Calculated properties

rev-vdW-DF2 predicts that the reaction SiClI2* → SiI2* + Cl* on Ni/Si-terminated NiSi(010) (axes b < a < c) has a Cl–Si distance in the transition state, breaking bond of 3.07 Å, an abs(ν_imag) at the TS, rigid slab of 18 cm^-1, a net Bader charge on the adsorbate in the activated complex of -0.57 e and a ZPE difference between transition state and initial state of -0.02 eV. rev-vdW-DF2 gives SiCl₂I* → SiClI* + Cl* on Co/Si-terminated CoSi₂(110) a Cl–Si distance in the transition state, breaking bond of 2.63 Å, an abs(ν_imag) at the TS, rigid slab of 106 cm^-1, a net Bader charge on the adsorbate in the activated complex of -0.36 e and a ZPE difference between transition state and initial state of -0.02 eV.